Calculated properties

Os3Ba5O15Cl (P63cm) by HSE06 -> computed direct gap Eg^dir 2.41 eV
Li6Ni5O10 (P-1) by r²SCAN+U -> average QTAIM atomic volume of Li 2.9 Å^3, average QTAIM atomic volume of Ni 7.9 Å^3, average QTAIM atomic volume of O 12.9 Å^3
SrSbSe2F (P4/nmm) by r²SCAN+rVV10 -> wavelength of the reflectance dip 690 nm, reflectance R(λ_dip) 44 %
KAl2(PO4)2(OH)·4H2O (Pba2) by r²SCAN+rVV10 -> avg. Bader charge (K) 0.89 e, avg. Bader charge (Al) 2.61 e, avg. Bader charge (H) 0.64 e, avg. Bader charge (P) 3.90 e, avg. Bader charge (O) -1.51 e
AuSb2As (Cm) by r²SCAN -> n(Au 5d) per atom summed over filled states 9.6, mean energy of the filled gold 5d states measured from the Fermi level -4.91 eV, n(Sb 5s) per atom summed over filled states 1.8, mean energy of the filled antimony 5s states measured from the Fermi level -9.17 eV, n(Sb 5p) per atom summed over filled states 3.1, mean energy of the filled antimony 5p states measured from the Fermi level -3.44 eV
GaZnNaF6 (P-31c) by r²SCAN -> n(F 2p) per atom summed over filled states 5.7, occupied F 2p band centre relative to the VBM -2.15 eV
C22H32Cl2Cu2N6O10 (P-1) by r²SCAN+rVV10 -> me* (DOS) 16 m₀, effective conduction band density of states (300 K) 1.6e+21 cm^-3, energy of the next same-spin conduction band above the lowest conduction band 0.73 eV, effective hole mass for density of states calculations 16 m₀, effective density of states at the valence band edge at room temperature 1.6e+21 cm^-3, splitting between the top valence band and the next same-spin band 0.17 eV
LaMnAuGe2 (I-4m2) by r²SCAN -> lanthanum 5d density of states at the Fermi energy per eV per lanthanum atom 0.48, lanthanum 4f density of states at the Fermi energy per eV per lanthanum atom 0.092, manganese 3d density of states at the Fermi energy per eV per manganese atom 0.45, gold 5d density of states at the Fermi energy per eV per gold atom 0.094, germanium 4s density of states at the Fermi energy per eV per germanium atom 0.040, germanium 4p density of states at the Fermi energy per eV per germanium atom 0.21
PdY2Si3 (Fmmm) by r²SCAN -> imaginary part of the dielectric constant due to interband transitions at 3 eV 15, imaginary part of the dielectric constant due to interband transitions at 5 eV 7.8
C9H6CrO3 (P21/m) by r²SCAN+rVV10 -> NN H–C separation 1.08 Å, NN C–O separation 1.16 Å, NN Cr–C separation 1.81 Å
AlAg2SbTe4 (I-4) by r²SCAN with spin–orbit coupling -> spin splitting of the valence band 200 meV, magnitude of the conduction-band spin splitting 64 meV, conduction band spin splitting parameter αc 0.58 eV Å
SnCrCsF6 (Cm) by HSE06 -> size of the largest magnetic moment inside any chromium atomic sphere 2.36 μB
Fe2PdO5 (C2/c) by r²SCAN+U -> cell volume per atom 10.6 Å³/atom
K3La2PaSe6 (C2/m) by r²SCAN+rVV10 -> n(Pa 5f) per atom summed over filled states 1.9, mean energy of the filled protactinium 5f states measured from the Fermi level -1.11 eV, n(Se 4p) per atom summed over filled states 4.7, mean energy of the filled selenium 4p states measured from the Fermi level -3.81 eV
Cm2GeMoO8 (I-4) by r²SCAN shifted to the HSE06 gap -> refractive index extrapolated to infinite wavelength 2.14, electronic contribution to the dielectric constant 4.60, index of refraction n for 589 nm light 2.21, optical anisotropy Δn in the long-wavelength limit 0.082, Δn at 589 nm 0.096, Abbe's number 24
YScO3 (Imma) by r²SCAN -> conduction-band effective mass along a 0.65 m₀, c-axis electron effective mass 0.88 m₀, electron m* (∥ b) 0.96 m₀